First-principles data

With r2SCAN meta-GGA, we obtain for Hf2ZrNiPt2Al3 [Amm2] a bulk modulus of 167 GPa. Calculations on SrCl2·6H2O [No. 150] with r2SCAN+rVV10 yield a bulk modulus of 25 GPa. With r2SCAN meta-GGA, we obtain for CaGe2 [No. 186] a bulk modulus of 57 GPa. With r2SCAN meta-GGA, we obtain for HfTiMnIn [P4mm] a bulk modulus of 94 GPa. Calculations on Er7Au2Te2 [No. 12] with r2SCAN meta-GGA yield a bulk modulus of 67 GPa. With r2SCAN meta-GGA, we obtain for Sr3V2S8 [R-3m] a bulk modulus of 45 GPa. With r2SCAN meta-GGA, we obtain for elpasolite Rb2NaGdF6 a bulk modulus of 40 GPa. With r2SCAN meta-GGA, we obtain for Sr2TmReO6 [No. 225] a bulk modulus of 165 GPa. Calculations on La3PdGa5O14 [P321] with r2SCAN meta-GGA yield a bulk modulus of 142 GPa. With r2SCAN meta-GGA, we obtain for HoSeF [Pnma] a bulk modulus of 83 GPa. With r2SCAN+rVV10, we obtain for rock-salt LuBi a bulk modulus of 63 GPa. Calculations on Zr2NiIr3Si4 [No. 115] with r2SCAN meta-GGA yield a bulk modulus of 209 GPa. With r2SCAN+U, we obtain for brownmillerite (Ca2FeAlO5) a bulk modulus of 142 GPa. Calculations on YPt3Si [P4mm] with r2SCAN meta-GGA yield a bulk modulus of 175 GPa. Calculations on Ca2AgGaF8 [No. 65] with r2SCAN meta-GGA yield a bulk modulus of 74 GPa. Calculations on Ga3Te3I [No. 62] with r2SCAN+rVV10 yield a bulk modulus of 18 GPa.